{"compound": "molybdenum mononitride", "space_group": "Pnma", "system": "Ar at a vacancy trap on the N sublattice, Ar adjacent to 6 Mo and 8 N, E_f(vacancy) included, reference states: Ar gas for the solute, pure N for the removed atom", "method": "RPBE on rescaled r2SCAN geometries", "remark": "not checked against measurements; the defect's cell may have distorted, which slightly raises its energy", "solution energy without ZPE correction [eV]": 10.69, "solution energy E_sol with r²SCAN ZPE [eV]": 10.74}
{"compound": "clean amorphous Al₂O₃", "system": "surface O atom (bonded to 2 Al, and to W of the adsorbate; 0.1 Å above the adsorbate-free surface's top heavy atom) beside intact adsorbed WF6, 0.90 nm⁻² coverage", "method": "PBEsol ΔSCF on r2SCAN+rVV10 geometries", "remark": "its lab check passed, but had no case like this; one small patch, and a learned potential made the glass; partly dissociated, with a bond stretched by over 18%; at best metastable, as a reacted form is lower", "binding energy E_b of the oxygen 1s level with respect to the vacuum level of the surface without adsorbates (calibrated to one measured line) [eV]": 538.00, "ΔBE(O 1s) vs. the substrate peak [eV]": 1.11}
{"compound": "hexagonal germania", "system": "Ge-site Mg (Mg_Ge), spin state with total moment 4 μB for defect charge +2 and 3 μB for defect charge +1, metastable form of the defect at charge +1", "method": "DD-r2SCAN", "remark": "it has rearranged away from the named sites; the same atoms are lower as another defect; the spin is unsure; such values missed their lab check", "full width at half maximum of the emission band at 0 K for electron capture at charge +2 [eV]": 0.57, "emission FWHM at 0 K for hole capture in charge state +1 [eV]": 0.55}
{"compound": "SnSSe over SnSe₂ (S, Sn and Se planes from the bottom up) at the AbC AcB/AbC BaC midpoint stacking", "system": "site order bottom to top, uppercase = anion, coherently strained layers", "method": "rev-vdW-DF2", "remark": "not checked against measurements", "potential step (top vacuum minus bottom vacuum) [mV]": 218.5}
{"compound": "cubic diamond (carbon)", "system": "O–Mg complex (O_C–Mg_C), charge 0, spin 1, about Cs symmetry, nucleus: C with 4 C at 1.53 to 1.55 Å, 6.13 Å from the atom with the most spin, mean of 2 alike", "method": "DFT-HSE06", "remark": "the ground state is unsure", "smallest-magnitude principal value of the ¹³C hyperfine tensor [MHz]": 9.91, "intermediate-magnitude principal value of the ¹³C hyperfine tensor [MHz]": 9.98, "¹³C hyperfine tensor eigenvalue with the largest absolute value [MHz]": 17.2, "core spin-polarisation contribution to the ¹³C Fermi contact term [MHz]": -2.31}
{"compound": "cadmium telluride", "space_group": "F4̄3m", "system": "Cu_i at the 30° Cd-core Shockley partial, Burgers vector 1/6⟨112⟩, line along ⟨110⟩, glide plane (111), core structure: glide set, unreconstructed, one defect per 18.5 Å of line", "method": "HSE06 on r2SCAN geometries", "remark": "the same calculation in r2SCAN missed its lab check in Si; includes the potential of a charged line, which depends on the cell", "defect–dislocation interaction energy at defect charge q = +1, with attraction counted as positive [eV]": 0.07}
{"compound": "cleavage of HCHO* into CH₂* and O* on the Al/Cu-terminated (101) surface of θ-phase CuAl₂", "method": "optB88-vdW//rev-vdW-DF2", "remark": "not checked against measurements", "surface reaction energy ΔE, each adsorbate in its own cell [eV]": -1.40}
{"compound": "wurtzite aluminum nitride", "system": "Al-site Zn (Zn_Al), charge +1, spin 1, about Cs symmetry, nucleus: Al with 4 N at 1.88 to 1.89 Å, 3.74 Å from the atom with the most spin, mean of 2 alike", "method": "r2SCAN on HSE06 geometries", "remark": "the isotropic part lacks core polarization", "a_iso(²⁷Al) [MHz]": -3.91, "axial part b of the aluminum-27 hyperfine interaction (A∥ = A_iso + 2b) [MHz]": 0.82}
{"compound": "amorphous gallium-zinc oxide (1:2 Ga:Zn)", "system": "O atom (bonded to 2 Ga and 1 Zn; 3.84 Å from the defect) at an O vacancy (charge 0; the missing O was bonded to 1 Ga and 2 Zn; nearest metals Ga at 1.5 Å, Zn at 1.5 Å, Zn at 1.9 Å, Ga at 3.0 Å and Zn at 3.3 Å)", "method": "HSE06 on r2SCAN geometries", "remark": "such values missed their lab check; a learned potential made the glass", "¹⁷O quadrupolar coupling constant C_Q [MHz]": 4.71}
{"compound": "amorphous mixed oxide of indium, gallium and zinc in the atomic proportions 1:1:2", "system": "O atom (bonded to 1 In, 1 Ga and 1 Zn at 1.81 to 2.02 Å), undefected host, quenched structure no. 8", "method": "HSE06 on r2SCAN geometries", "remark": "such values missed their lab check; a learned potential made the glass", "¹⁷O quadrupolar coupling constant C_Q [MHz]": 5.56}
{"compound": "amorphous HfO₂ surface at a coverage of 6.7 F atoms per nm²", "system": "N atom (bonded to 2 C and Hf; one of 2 alike) of intact adsorbed Hf(NMe2)4, 0.84 nm⁻² coverage", "method": "r2SCAN+rVV10", "remark": "one small patch, and a learned potential made the glass; the surface is metastable, as it has a lower form", "N–C bond length [Å]": 1.45, "N–Hf bond length [Å]": 2.04, "perpendicular height above the outermost heavy atom of the adsorbate-free substrate [Å]": 1.9}
{"compound": "TaSi2", "space_group": "P6222", "system": "Sc on Si's site", "method": "DFT-r2SCAN", "remark": "not checked against measurements", "Sc impurity formation energy, referenced to bulk Sc and bulk Si [eV]": 1.32}
{"compound": "NbAl3", "space_group": "I4/mmm", "system": "D022 structure, under a constant hydrostatic tension of 2 GPa, in tension along [001], other stresses relaxed, stress and strain counted from the hydrostatic state", "method": "DFT-r2SCAN", "relative change in volume ΔV/V_0 under 15% tensile strain [%]": 12.7}
{"compound": "amorphous gallium-zinc oxide (5:1 Ga:Zn)", "system": "O atom (bonded to 2 Ga and 1 Zn; 3.92 Å from the defect) at an O vacancy with one H 2.2 Å away (charge -1; as H on metal; the missing O was bonded to 2 Ga and 1 Zn; the metals nearest to the vacant site are Ga at 1.4 Å, Ga at 1.6 Å, Zn at 2.4 Å, Ga at 2.7 Å and Zn at 3.1 Å)", "method": "DFT-r2SCAN", "remark": "not checked against measurements; a learned potential made the glass; metals trap two of the electrons; without the cell's charged background, about 0.2 eV higher per unit of positive charge; with the core hole its sign may differ", "initial-state contribution to the O 1s binding energy shift from the average over O atoms in the defect-free film [eV]": 0.52, "initial-state ΔBE(O 1s) vs. the same atom without the defect [eV]": -0.02}
{"compound": "ruthenium monosilicide", "space_group": "Pm3̄m", "system": "Wᵢ migration", "method": "optB86b-vdW on r2SCAN geometries", "remark": "not checked against measurements", "barrier to long-range 3D migration [eV]": 1.39, "solution energy at the highest saddle point, relative to bulk W [eV]": 9.10, "relative energy of the true interstitial configuration, referenced to the most stable configuration with the atom on a host site [eV]": 0.95, "diffusion barrier between interstitial sites, excluding paths that rest on a host atom's site [eV]": 0.45}
{"compound": "p(2×2)-reconstructed Si(100) slab (initially adsorbate-free, tilted dimers) with H added at a surface density of 8.5 nm⁻²", "system": "recoil ejection of H from the surface, one trajectory with 3.702 eV imparted along the outward normal to the topmost atom, H, held to the surface by 1 H-Si bond, 1.18 nm² surface cell at 0 K", "method": "r2SCAN molecular dynamics", "restoring force on H at 2.13 fs [eV/Å]": 2.89, "restoring force on H at 4.93 fs [eV/Å]": 2.36, "restoring force on H at 9.1 fs [eV/Å]": 0.81, "restoring force on H at 15.04 fs [eV/Å]": 0.34}
{"compound": "gas-phase oxidative addition Ir(EtCp)(CO) + Si2H6 → Ir(EtCp)(SiH3)2(CO)", "method": "ωB97M-V on a saddle from the learned potential OrbMol-v2", "remark": "not checked against measurements; DFT didn't confirm this saddle; strong spin-orbit coupling is left out", "transition-state electronic energy relative to the separated reactants, triplet path [kJ/mol]": -15.8}
{"compound": "N on O's site near the interface of amorphous Al2O3 on amorphous InGaZnO4", "system": "1.8 Å into the amorphous InGaZnO4 from interface 2, at a site bonded to 2 In + 2 Zn", "method": "DFT-HSE06", "remark": "one site in one model; the glass itself may hold the carrier; includes a wider rearrangement of the stack; not converged with the cell's size; an unsure charge correction; this method missed its lab check", "E_t − E_v (+5/+4), a-InGaZnO₄ [eV]": 1.90, "depth of the (+5/+4) defect level below the conduction band edge of amorphous InGaZnO₄ [eV]": 0.73, "E_t − E_v (+5/+4), a-Al₂O₃ [eV]": 1.79, "depth of the (+5/+4) defect level below the conduction band edge of amorphous Al₂O₃ [eV]": 3.65, "E_t − E_v (+4/-1), a-InGaZnO₄ [eV]": 2.13, "depth of the (+4/-1) defect level below the conduction band edge of amorphous InGaZnO₄ [eV]": 0.49}
{"compound": "wurtzite zinc oxide", "space_group": "P6₃mc", "system": "vacancy–N complex (V_Zn–N_O), N↑ − N↓ equivalent to 1 μB at q = +2 and 2 μB at q = +1", "method": "DFT-r2SCAN", "remark": "one charge is never the lowest (negative U); the same atoms are lower as another defect; it has rearranged away from the named sites; this method missed its lab check", "(2+/+) charge transition level above the VBM [eV]": 0.39, "(2+/+) charge transition level below the CBM [eV]": 0.87}
{"compound": "Si0.5Ge0.5(100)-(2×1), with one H on each dimer atom", "system": "etch step (*Ge)2(*SiH)Ge• + SF4(g) → (*Ge)2(*SiH)GeF + SF3(g) (the dangling bond taking F from SF4), 1.22 nm² cell", "method": "HSE06-D3(BJ)//r2SCAN+rVV10", "remark": "not checked against measurements; a structure isn't fully relaxed; one random arrangement of the alloy", "reaction energy from separated reactants to separated products [eV]": -0.72}
{"compound": "rhombohedral aluminium fluoride", "system": "Mn in an interstitial position (Mnᵢ), optimal growth conditions for doping, Mn at 0 eV on a chemical-potential scale where the pure element is 0", "method": "r2SCAN with HSE06 band edges", "remark": "a lower state may be missing; an unsure finite-size correction; not checked against measurements", "defect formation energy of the +2 charge state for E_F at the valence band edge [eV]": -9.90, "defect formation energy of the -3 charge state for E_F at the valence band edge [eV]": 37.01, "formation energy for E_F in the middle of the band gap [eV]": 0.61}
{"compound": "vacuum-separated HfO₂ (101) slab containing 6 cation planes and constructed from the tetragonal structure (space group P42/nmc)", "system": "indexed on a 3.6 × 3.6 × 5.2 Å cell, with 2 H2O taken up on each face, doped with 1 Si for Hf per 45 Å² cell, dopants in the second cation layer at the face with the lower vacuum level before doping", "method": "one-shot HSE06 on r2SCAN+rVV10 orbitals and geometries", "remark": "the same calculation in r2SCAN+rVV10 missed its lab check", "silicon segregation energy ΔE_seg (zero at the film center, negative = more stable) [eV per Si]": -0.548}
{"compound": "amorphous mixed oxide of indium, gallium and zinc in the atomic proportions 5:1:6", "system": "Zn atom (bonded to 4 O; 2.83 Å from the defect) at an O vacancy holding two H (charge 0; as one H on metal and a hydroxyl; the missing O was bonded to 2 In and 1 Ga; nearest metals Ga at 1.9 Å, In at 2.3 Å, In at 2.5 Å, Zn at 3.2 Å and Zn at 3.8 Å)", "method": "HSE06 on r2SCAN geometries", "remark": "such values missed their lab check; a learned potential made the glass; it may ionize in a larger cell", "⁶⁷Zn quadrupolar coupling constant C_Q [MHz]": 27.4}
{"compound": "β-Si3N4(0001) with 6.0 NH2 and 6.0 NH per nm²", "system": "band of the wag of NH2 bonded to Hf and Si (the 2nd highest in wavenumber of 3 such; one mode per cell) at the reacting site before the step N-HfCl3* + N2H4 → N-HfCl2(NHNH2)* + HCl (earlier: HfCl4 binds at N-H and loses Cl as HCl), 1.5 nm² cell", "method": "r2SCAN+rVV10", "remark": "such values missed their lab check in r2SCAN+rVV10", "harmonic vibrational wavenumber ν̃ [1/cm]": 909}